Relaxed structures from a DFT study of Mg on Al's site next to Mg on Al's site in AlN (P63mc)

They can include metastable forms, forms that only their symmetry keeps from distorting, and reference structures, such as a clean host or a free molecule. Many lattices were held, and may come from another functional. Learned potentials proposed many of the starting structures, and made any amorphous part.

A supercell with the defect (78 Al, 2 Mg and 80 N atoms, net moment 2 μB), relaxed in HSE06:
160
Lattice="-12.4285 0 0 6.2142 -5.3817 9.9579 -1.5536 13.4542 0" pbc="T T T"
Al -12.412 1.798 0.002
Al -9.331 1.795 0
Al -6.278 1.832 0
Al -3.048 1.829 0.004
Al -10.875 4.485 -0.001
Al -4.672 4.497 0
Al -1.539 4.499 -0.001
Al -12.426 7.178 0.01
Al -9.327 7.173 0.005
Al -6.218 7.178 0.001
Al -3.106 7.175 0.001
Al -10.88 9.865 0.039
Al -7.776 9.854 0
Al -1.552 9.862 0.007
Al -6.216 12.481 0
Al -3.105 12.541 0.001
Al -12.43 12.554 0.001
N -10.883 -0.89 1.893
N -7.762 -0.892 1.892
N -4.661 -0.901 1.896
N -1.557 -0.897 1.896
N -9.323 1.793 1.898
N -6.213 1.798 1.893
N -3.108 1.794 1.893
N -0.004 1.795 1.896
N -10.877 4.478 1.897
N -7.769 4.482 1.896
N -4.662 4.486 1.895
N -1.557 4.478 1.892
N -9.321 7.163 1.896
N -6.216 7.173 1.899
N -3.11 7.172 1.898
N -0.004 7.165 1.904
N -7.764 9.866 1.893
N -4.664 9.865 1.893
N -1.562 9.867 1.902
N -10.883 9.863 1.957
Al -10.878 0.9 2.493
Al -7.772 0.897 2.491
Al -4.663 0.895 2.484
Al -1.548 0.892 2.49
Al -9.322 3.588 2.49
Al -6.214 3.597 2.49
Al -3.111 3.595 2.49
Al -0.002 3.589 2.491
Al -10.874 6.274 2.491
Al -7.768 6.275 2.495
Al -4.662 6.282 2.492
Al -1.561 6.272 2.492
Al -9.303 8.953 2.506
Al -6.214 8.968 2.491
Al -3.114 8.967 2.49
Al -0.03 8.951 2.531
Al -10.878 11.686 2.505
Al -7.778 11.654 2.491
Al -4.655 11.653 2.49
Al -1.552 11.661 2.489
N -6.211 -1.792 4.389
N -3.109 -1.79 4.387
N -0.006 -1.778 4.383
N -9.32 -1.648 4.375
N -7.75 0.928 4.384
N -4.66 0.896 4.381
N -1.561 0.905 4.385
N 1.538 0.927 4.389
N -9.318 3.586 4.387
N -6.205 3.588 4.384
N -3.118 3.576 4.384
N -0.008 3.592 4.389
N -1.583 6.242 4.383
N -7.751 6.251 4.392
N -4.662 6.274 4.389
N 1.561 6.265 4.384
N -9.204 8.898 4.376
N -0.131 8.892 4.414
N -6.195 8.965 4.385
N -3.143 8.964 4.381
Mg 1.55 9.868 4.852
Al -7.759 -0.866 4.971
Al -4.661 -0.896 4.978
Al -1.558 -0.889 4.979
Al 1.547 -0.868 4.973
Al -9.32 1.795 4.974
Al -6.203 1.804 4.979
Al -3.114 1.792 4.981
Al -0.009 1.805 4.979
Al -7.761 4.471 4.98
Al -4.66 4.486 4.98
Al -1.568 4.468 4.984
Al 1.556 4.476 4.978
Al -0.023 7.122 4.973
Al -9.303 7.154 4.974
Al -6.213 7.172 4.976
Al -3.111 7.174 4.976
Al -7.745 9.856 4.971
Al -4.667 9.868 4.98
Al -1.604 9.873 4.973
N -6.175 -3.583 6.875
N -3.125 -3.581 6.879
N -0.128 -3.505 6.858
N -7.736 -0.857 6.875
N -4.659 -0.891 6.876
N -1.573 -0.865 6.876
N 1.546 -0.878 6.882
N -6.201 1.807 6.88
N -3.119 1.796 6.88
N -0.007 1.797 6.878
N 3.113 1.787 6.877
N 1.569 4.45 6.878
N -7.76 4.472 6.882
N -4.661 4.486 6.88
N -1.575 4.451 6.883
N 0.002 7.014 6.856
N -9.31 7.157 6.884
N -6.211 7.17 6.882
N -3.109 7.175 6.883
N 3.259 -3.499 7.035
Mg -0.032 8.945 7.267
Al -6.206 -1.79 7.461
Al -3.108 -1.788 7.463
Al -0.024 -1.765 7.459
Al 3.132 -1.688 7.469
Al -7.751 0.922 7.468
Al -4.662 0.897 7.471
Al -1.563 0.913 7.468
Al 1.547 0.914 7.465
Al -6.205 3.592 7.479
Al -3.123 3.58 7.48
Al -0.003 3.587 7.465
Al 3.117 3.575 7.468
Al -1.564 6.245 7.461
Al 1.563 6.242 7.459
Al -7.757 6.261 7.467
Al -4.658 6.275 7.474
Al -9.224 8.936 7.473
Al -6.199 8.964 7.467
Al -3.131 8.978 7.461
N -4.66 -4.489 9.368
N -1.568 -4.487 9.367
N 4.674 -4.493 9.37
N -6.214 -1.795 9.364
N -3.109 -1.793 9.367
N -0.008 -1.776 9.366
N 3.108 -1.776 9.367
N -4.664 0.895 9.37
N -1.558 0.905 9.368
N 1.552 0.904 9.367
N 4.664 0.904 9.368
N -6.21 3.59 9.381
N -3.121 3.586 9.383
N -0.002 3.588 9.366
N 3.113 3.583 9.369
N -7.766 6.273 9.368
N -4.663 6.271 9.379
N -1.565 6.265 9.366
N 1.562 6.264 9.366
N 1.55 -4.487 9.554
Al -1.565 -0.884 9.957
Al 1.558 4.469 9.955
Al -3.111 7.172 9.957
